First-principles data

r²SCAN+rVV10 gives Ca-substituted perovskite SrTiO3 (4 Ca on Sr sites per 8 formula units) (one quasi-random cell, (001) film at +2% biaxial strain, space group Pm) (remark: not checked against measurements; for one orientation of the dopants) a share of O in the valence band edge of 0.98, a share of Ti in the conduction band edge of 0.91 and a share of O in the conduction band edge of 0.06. r²SCAN+rVV10 gives perovskite BaTiO3 with 2 Y for Ba and 1 Ba vacancy in 8 formula units (lowest arrangement found, stress-free, space group P4mm) (remark: not checked against measurements; functionals give different forms of the perovskite cell) a share of O in the valence band edge of 0.97 and a share of Ti in the conduction band edge of 0.97. r²SCAN+rVV10 gives rutile TiO2 ((101) film retaining 25% of the pseudomorphic strain on WO2, P1 structure) (remark: not checked against measurements; its symmetry isn't settled) a share of O in the valence band edge of 0.96 and a share of Ti in the conduction band edge of 0.96. r²SCAN+rVV10 predicts that rutile TiO2 (Imma-symmetry film with -2% equibiaxial strain in the (110) plane) (remark: not checked against measurements) has a share of O in the valence band edge of 0.96, a share of Ti in the conduction band edge of 0.95 and a share of O in the conduction band edge of 0.05. r²SCAN+rVV10 predicts that the perovskite modification of YScO3 (fully relaxed, space group Pnma) (remark: not checked against measurements) has a share of O in the valence band edge of 0.95, a share of Sc in the conduction band edge of 0.80, a share of Y in the conduction band edge of 0.12 and a share of O in the conduction band edge of 0.08. r²SCAN+rVV10 predicts that TiO2:Sn (rutile, 1 Sn_Ti in 8 f.u.) (epitaxial (110) film fully strained on RuO2, C2/m phase) (remark: not checked against measurements) has a share of O in the valence band edge of 1, a share of Ti in the conduction band edge of 0.95 and a share of O in the conduction band edge of 0.05. r²SCAN+rVV10 gives the perovskite modification of SrZrO3 ((111) layer biaxially strained by -2%, P21/c space group) (remark: not checked against measurements) a share of O in the valence band edge of 0.95, a share of Zr in the conduction band edge of 0.83, a share of Sr in the conduction band edge of 0.10 and a share of O in the conduction band edge of 0.07. r²SCAN+rVV10 predicts that the perovskite modification of LaGaO3 (fully relaxed, space group Pnma) (remark: not checked against measurements) has a share of O in the valence band edge of 0.94, a share of La in the valence band edge of 0.05, a share of Ga in the conduction band edge of 0.73 and a share of O in the conduction band edge of 0.22. r²SCAN+rVV10 gives perovskite SrTiO3 with 1 Zn for Ti and 2 La for Sr in 4 formula units (lowest arrangement found, stress-free, space group P1) (remark: not checked against measurements) a share of O in the valence band edge of 0.73, a share of Zn in the valence band edge of 0.22, a share of Ti in the conduction band edge of 0.92 and a share of O in the conduction band edge of 0.05. r²SCAN+rVV10 predicts that the perovskite modification of CaZrO3 ((001) layer biaxially strained by -2%, P21/m space group) (remark: not checked against measurements) has a share of O in the valence band edge of 0.96, a share of Zr in the conduction band edge of 0.86, a share of O in the conduction band edge of 0.08 and a share of Ca in the conduction band edge of 0.06. r²SCAN+rVV10 gives perovskite KTaO3 ((001) film at 0% biaxial strain, space group Pm-3m) (remark: not checked against measurements) a share of O in the valence band edge of 1 and a share of Ta in the conduction band edge of 0.94. r²SCAN+rVV10 gives Y-substituted rutile TiO2 (24-f.u. supercell, 2 Y_Ti, 1 oxygen vacancy) (most stable configuration found, fully relaxed cell, P1 symmetry) (remark: not checked against measurements; the rutile cell can't hold a distortion that may lower it) a share of O in the valence band edge of 0.98, a share of Ti in the conduction band edge of 0.93 and a share of O in the conduction band edge of 0.07. r²SCAN+rVV10 gives Ga-substituted rutile TiO2 (16-f.u. supercell, 2 Ga_Ti, 1 oxygen vacancy) (lowest-energy configuration in the search, zero-stress geometry, symmetry Cm) (remark: not checked against measurements) a share of O in the valence band edge of 0.98 and a share of Ti in the conduction band edge of 0.94. r²SCAN+rVV10 predicts that TiO2:Si (rutile, 1 Si_Ti in 8 f.u.) ((110) layer biaxially strained by 0%, C2/m space group) (remark: not checked against measurements; for one orientation of the dopants) has a share of O in the valence band edge of 0.98, a share of Ti in the conduction band edge of 0.92 and a share of O in the conduction band edge of 0.07. r²SCAN+rVV10 gives rutile-type TiO2 with 1 Gd on the Ti sublattice and 1 F on the O sublattice per 8-formula-unit cell (most stable configuration found, fully relaxed cell, P1 symmetry) (remark: not checked against measurements; 4f levels left out) a share of O in the valence band edge of 0.97 and a share of Ti in the conduction band edge of 0.95. r²SCAN+rVV10 predicts that rutile TiO2 with 1 O replaced by N and 1 by F in a supercell of 16 formula units (lowest arrangement found, stress-free, space group Fmm2) (remark: not checked against measurements) has a share of O in the valence band edge of 0.74, a share of N in the valence band edge of 0.17, a share of Ti in the valence band edge of 0.09 and a share of Ti in the conduction band edge of 0.96. r²SCAN+rVV10 gives (Al, Li) co-doped rutile TiO2 (1 Ti-site Al and 1 interstitial Li in 8 f.u.) (most stable configuration found, fully relaxed cell, P1 symmetry) (remark: not checked against measurements) a share of O in the valence band edge of 0.97, a share of Ti in the conduction band edge of 0.92 and a share of O in the conduction band edge of 0.08. r²SCAN+rVV10 predicts that a perovskite SrTiO3/SrZrO3 (111) superlattice (1 cation layers alternating with 1, no applied stress, P21/c space group) (remark: not checked against measurements) has a share of O in the valence band edge of 0.96, a share of Ti in the conduction band edge of 0.73 and a share of Zr in the conduction band edge of 0.18. r²SCAN+rVV10 gives rutile TiO2 with 1 Ti replaced by Al and 1 by Ta in a supercell of 8 formula units (most energetically favorable configuration examined, (101) film epitaxially constrained to the SnO2 lattice, symmetry P1) (remark: not checked against measurements; for one orientation of the dopants) a share of O in the valence band edge of 0.96, a share of Ti in the conduction band edge of 0.91 and a share of Ta in the conduction band edge of 0.05. r²SCAN+rVV10 gives a (001) superlattice of rutile TiO2 and ZrO2 (1 and 3 cation planes in turn, stress-free, space group Cmmm) (remark: not checked against measurements) a share of O in the valence band edge of 1, a share of Ti in the conduction band edge of 0.75, a share of Zr in the conduction band edge of 0.19 and a share of O in the conduction band edge of 0.06. r²SCAN+rVV10 predicts that perovskite CaTiO3 with 1 Al for Ti and 1 F for O in 8 formula units (lowest arrangement found, stress-free, space group P1) (remark: not checked against measurements) has a share of O in the valence band edge of 0.94 and a share of Ti in the conduction band edge of 0.94. r²SCAN+rVV10 gives Ca-substituted perovskite SrTiO3 (4 Ca on Sr sites per 8 formula units) (one quasi-random cell, (001) film clamped to the lattice of SrRuO3, space group Pm) (remark: not checked against measurements; for one orientation of the dopants) a share of O in the valence band edge of 0.98 and a share of Ti in the conduction band edge of 0.92. r²SCAN+rVV10 gives anatase-phase TiO2 with 1 Ti replaced by Ba and 2 O replaced by F in a cell of 16 formula units (lowest-energy configuration found, relaxed to zero stress, space group P-4m2) (remark: not checked against measurements) a share of O in the valence band edge of 0.92 and a share of Ti in the conduction band edge of 0.98. r²SCAN+rVV10 gives an anatase cell of 8 TiO2 units in which fluorine replaces 4 of the oxygen atoms and 1 titanium atom is missing (most stable configuration found, fully relaxed cell, P2 symmetry) (remark: not checked against measurements) a share of O in the valence band edge of 0.94 and a share of Ti in the conduction band edge of 0.98. r²SCAN+rVV10 predicts that rutile TiO2 with 4 Ti replaced by In and 4 by Ta in a supercell of 8 formula units (lowest-energy configuration found, relaxed to zero stress, space group P-421m) (remark: not checked against measurements) has a share of O in the valence band edge of 1, a share of Ta in the conduction band edge of 0.67 and a share of In in the conduction band edge of 0.29. r²SCAN+rVV10 predicts that Ruddlesden-Popper Sr4Ti3O10 ((001) film at +0.5% biaxial strain, space group I4/mmm) (remark: not checked against measurements) has a share of O in the valence band edge of 0.98 and a share of Ti in the conduction band edge of 0.95. r²SCAN+rVV10 predicts that rock-salt MgO with 4 Be for Mg in 16 formula units (one quasi-random cell, (111) film at +2% biaxial strain, space group P1) (remark: not checked against measurements; for one orientation of the dopants) has a share of O in the valence band edge of 0.97, a share of O in the conduction band edge of 0.51, a share of Mg in the conduction band edge of 0.35 and a share of Be in the conduction band edge of 0.14. r²SCAN+rVV10 predicts that a periodic (001) heterostructure of rutile-structured TiO2 and SiO2 (2 cation layers alternating with 2, no applied stress, P-421m space group) (remark: not checked against measurements) has a share of O in the valence band edge of 0.99, a share of Ti in the conduction band edge of 0.89 and a share of O in the conduction band edge of 0.07. r²SCAN+rVV10 gives BaTiO3 (perovskite) with vacancy concentrations of 1/8 V_Ti and 2/8 V_O per formula unit (lowest-energy configuration in the search, zero-stress geometry, symmetry Cm) (remark: not checked against measurements) a share of O in the valence band edge of 0.91, a share of Ti in the valence band edge of 0.08 and a share of Ti in the conduction band edge of 0.95. r²SCAN+rVV10 predicts that Cd-substituted perovskite SrTiO3 (1 Cd on Sr sites per 4 formula units) (stress-free, space group Cm) (remark: not checked against measurements) has a share of O in the valence band edge of 0.97 and a share of Ti in the conduction band edge of 0.93. r²SCAN+rVV10 predicts that the perovskite modification of SrTiO3 ((001) film clamped to the lattice of SrNbO3, space group Ima2) (remark: not checked against measurements) has a share of O in the valence band edge of 0.97, a share of Ti in the conduction band edge of 0.91 and a share of O in the conduction band edge of 0.07. r²SCAN+rVV10 predicts that anatase TiO2 with 2 La for Ti and 2 interstitial Li in 8 formula units (lowest arrangement found, stress-free, space group P-1) (remark: not checked against measurements; the anatase cell is partly reconstructed) has a share of O in the valence band edge of 0.98 and a share of Ti in the conduction band edge of 0.96.